Simulation summary

With r2SCAN meta-GGA, we obtain for lithium interstitial at the As-core Lomer edge dislocation in gallium(III) arsenide (No. 216) (Burgers vector 1/2⟨110⟩, line along ⟨110⟩, glide plane (001), core structure: 5/7 ring, one defect per 16.0 Å of line) (remark: this method missed its lab check in Si; may be much too strong, as the cell's other dislocations add to the shear; only the best place tried, as it's hardly bound or is repelled; the clean dislocation would itself be charged; includes the potential of a charged line, which depends on the cell; the crystal between the cell's cores is strongly sheared) a defect–dislocation interaction energy at defect charge q = +1, with attraction counted as positive of -0.01 eV.
With HSE06 on r2SCAN geometries, we obtain for Na_i at the Si-terminated core of the 90° Shockley partial in silicon carbide (No. 216) (Burgers vector 1/6⟨112⟩, line along ⟨110⟩, glide plane (111), core structure: glide set, with the double-period reconstruction, one defect per 12.3 Å of line) (remark: the same calculation in r2SCAN missed its lab check in Si) a defect–dislocation interaction energy at defect charge q = +1, with attraction counted as positive of 3.17 eV.